Calculations on Rh3Sn in I4/mmm with DFT (PBE) yield a heat of formation of -0.26 eV per atom.
Calculations on Tl2Pt3Se4 in Fmmm with r2SCAN+rVV10 yield a heat of formation of -0.37 eV per atom.